Calculated properties

polar orthorhombic (Pca21) ZrO2 with In on 12.5% of the cation sites and Ta on 12.5% of the cation sites, stress-free, one quasi-random Zr24In4Ta4O64 cell, uniform polarization reversal through the tetragonal structure by DFT-PBEsol (remark: the same calculation in r2SCAN+rVV10 missed its lab check; real films switch at far lower fields) -> intrinsic coercive field from the path's steepest slope (forward) 8.1 MV/cm, intrinsic coercive field from the path's steepest slope (backward) 13.8 MV/cm
strontium-doped ZrO2 in the polar Pca2_1 phase, Sr on 3.12% of cation sites with compensating V_O on 1.56% of O sites, Zr31SrO63 SQS (one configuration), (111) film strained biaxially by +1%, collective polarization reversal, anions crossing the cation planes, Pbcm-mediated by r2SCAN+rVV10 (remark: this method missed its lab check; real films switch at far lower fields) -> intrinsic coercive field from the path's steepest slope (forward) 15.9 MV/cm, intrinsic coercive field from the path's steepest slope (backward) 14.3 MV/cm
Ce-doped o-HfO2 (Pca2₁) at 12.5% cation substitution with clustered dopants, stress-free Hf28Ce4O64 supercell, uniform ferroelectric switching through the tetragonal phase by DFT (LDA) (remark: the same calculation in r2SCAN+rVV10 missed its lab check; real films switch at far lower fields) -> intrinsic coercive field from the path's steepest slope (forward) 12.8 MV/cm, intrinsic coercive field from the path's steepest slope (backward) 12.9 MV/cm
polar orthorhombic (Pca21) ZrO2 with Ti on 6.25% of the cation sites, (111) film at -1% biaxial strain, one quasi-random Zr30Ti2O64 cell, uniform polarization reversal with the polar and spacer layers swapping roles by DFT-r2SCAN (remark: the same calculation in r2SCAN+rVV10 missed its lab check; real films switch at far lower fields) -> intrinsic coercive field from the path's steepest slope (forward) 8.8 MV/cm, intrinsic coercive field from the path's steepest slope (backward) 8.6 MV/cm
polar orthorhombic (Pca21) HfO2 with Mg on 3.12% of the cation sites and compensating vacancies on 1.56% of the O sites, (001) film at -1% biaxial strain, one quasi-random Hf31MgO63 cell, uniform polarization reversal through the tetragonal structure by DFT-PBEsol (remark: the same calculation in r2SCAN+rVV10 missed its lab check; real films switch at far lower fields) -> intrinsic coercive field from the path's steepest slope (forward) 16.0 MV/cm, intrinsic coercive field from the path's steepest slope (backward) 13.7 MV/cm
polar orthorhombic (Pca21) ZrO2 with Y on 6.25% of the cation sites and compensating vacancies on 1.56% of the O sites, (111) film at +2% biaxial strain, one quasi-random Zr30Y2O63 cell, uniform polarization reversal through the tetragonal structure by DFT-r2SCAN (remark: the same calculation in r2SCAN+rVV10 missed its lab check; the tetragonal structure is distorted; real films switch at far lower fields) -> intrinsic coercive field from the path's steepest slope (forward) 7.4 MV/cm, intrinsic coercive field from the path's steepest slope (backward) 3.5 MV/cm
Sc-doped wurtzite GaN with Sc on 33.3% of cation sites, biaxially strained (-3%) (0001) film, single Ga32Sc16N48 SQS, coherent polarization reversal through the layered hexagonal phase by DFT-PBEsol (remark: the same calculation in r2SCAN+rVV10 missed its lab check; real films switch at far lower fields) -> intrinsic coercive field from the path's steepest slope (forward) 38.1 MV/cm, intrinsic coercive field from the path's steepest slope (backward) 40.5 MV/cm
HfO2 doped with 6.25% W (cation-site basis) in the polar orthorhombic Pca2_1 phase, with 3.12% cation vacancies (cation-site basis) as charge compensation, zero external stress, single Hf29W2O64 SQS cell, concerted ferroelectric switching by O migration across the cation layers via Pbcm by DFT-r2SCAN (remark: the same calculation in r2SCAN+rVV10 missed its lab check; real films switch at far lower fields) -> intrinsic coercive field from the path's steepest slope (forward) 19.9 MV/cm, intrinsic coercive field from the path's steepest slope (backward) 23.7 MV/cm
polar orthorhombic (Pca21) ZrO2 with 12.5% Ge on the cation sites, the dopants filling adjacent cation planes in turn, normal to the a axis, stress-free Zr28Ge4O64 supercell, uniform ferroelectric switching through the tetragonal phase by DFT (LDA) (remark: the same calculation in r2SCAN+rVV10 missed its lab check; real films switch at far lower fields) -> intrinsic coercive field from the path's steepest slope (forward) 23.2 MV/cm, intrinsic coercive field from the path's steepest slope (backward) 19.2 MV/cm
In-doped wurtzite AlN with In on 33.3% of cation sites, biaxially strained (+1%) (0001) film, single Al32In16N48 SQS, coherent polarization reversal through the layered hexagonal phase by r2SCAN+rVV10 (remark: this method missed its lab check; real films switch at far lower fields) -> intrinsic coercive field from the path's steepest slope (forward) 36.7 MV/cm, intrinsic coercive field from the path's steepest slope (backward) 37.2 MV/cm
Nd-doped wurtzite AlN with Nd on 16.7% of cation sites, fully relaxed, one Al40Nd8N48 SQS, uniform switching through the layered hexagonal (P6_3/mmc) structure by DFT-r2SCAN (remark: the same calculation in r2SCAN+rVV10 missed its lab check; real films switch at far lower fields) -> intrinsic coercive field from the path's steepest slope (forward) 37.1 MV/cm, intrinsic coercive field from the path's steepest slope (backward) 33.4 MV/cm
polar orthorhombic (Pca21) Hf0.5Zr0.5O2 with Ti on 6.25% of the cation sites, (111) film at -3% biaxial strain, one quasi-random Hf15Zr15Ti2O64 cell, uniform polarization reversal with the polar and spacer layers swapping roles by r2SCAN+rVV10 (remark: this method missed its lab check; real films switch at far lower fields) -> intrinsic coercive field from the path's steepest slope (forward) 9.5 MV/cm, intrinsic coercive field from the path's steepest slope (backward) 9.3 MV/cm
cobalt-doped ZrO2 in the polar Pca2_1 phase, Co on 3.12% of cation sites with compensating V_O on 1.56% of O sites, zero external stress, single Zr31CoO63 SQS cell, concerted ferroelectric switching by O migration across the cation layers via Pbcm by DFT-PBEsol (remark: the same calculation in r2SCAN+rVV10 missed its lab check; real films switch at far lower fields) -> intrinsic coercive field from the path's steepest slope (forward) 13.8 MV/cm, intrinsic coercive field from the path's steepest slope (backward) 13.8 MV/cm
aluminum-doped HfO2 in the polar Pca2_1 phase, Al on 6.25% of cation sites with compensating V_O on 1.56% of O sites, Hf30Al2O63 SQS (one configuration), (001) film strained biaxially by +1%, collective polarization reversal, anions crossing the cation planes, Pbcm-mediated by r2SCAN+rVV10 (remark: this method missed its lab check; real films switch at far lower fields) -> intrinsic coercive field from the path's steepest slope (forward) 19.9 MV/cm, intrinsic coercive field from the path's steepest slope (backward) 16.3 MV/cm
HfO2:(Al,Ta) in the polar Pca2₁ phase, on 12.5% and 12.5% of cation sites respectively, zero external stress, single Hf24Al4Ta4O64 SQS cell, concerted ferroelectric switching by O migration across the cation layers via Pbcm by DFT-PBEsol (remark: the same calculation in r2SCAN+rVV10 missed its lab check; real films switch at far lower fields) -> intrinsic coercive field from the path's steepest slope (forward) 15.8 MV/cm, intrinsic coercive field from the path's steepest slope (backward) 16.4 MV/cm
polar orthorhombic (Pca21) HfO2 with Ca on 3.12% of the cation sites and compensating vacancies on 1.56% of the O sites, (001) film at +2% biaxial strain, one quasi-random Hf31CaO63 cell, uniform polarization reversal with the polar and spacer layers swapping roles by r2SCAN+rVV10 (remark: this method missed its lab check; the path passes a structure below both polar states; real films switch at far lower fields) -> intrinsic coercive field from the path's steepest slope (forward) 21.9 MV/cm, intrinsic coercive field from the path's steepest slope (backward) 15.3 MV/cm